Simulation summary

| crystal | system | theory | Hirshfeld net atomic charge of the reacting carbon in the activated complex [e] | Hirshfeld net atomic charge of the reacting nitrogen in the activated complex [e] | Hirshfeld net atomic charge of the reacting oxygen in the activated complex [e] | highest occupied level of the slab relative to the vacuum level after the reaction and removal of any gaseous product [eV] | lowest unoccupied eigenvalue of the final-state slab (E$_{vac}$ = 0, any gas-phase product removed) [eV] |
|---|---|---|---|---|---|---|---|
| hydroxylated α-Al$_2$O$_3$(0001) surface bearing 15.3 bridging OH per nm² | reaction O-AlMeCl* + N2O → O-AlCl(OMe)* + N2 (oxidant's insertion; following O-H* + AlMe2Cl → O-AlMeCl* + CH4; the grafted Al is bonded to one O and two OH of the surface), lateral cell size 1.37 nm² | r²SCAN+rVV10 | -0.18 | 0.13 | -0.14 | -6.31 | -1.14 |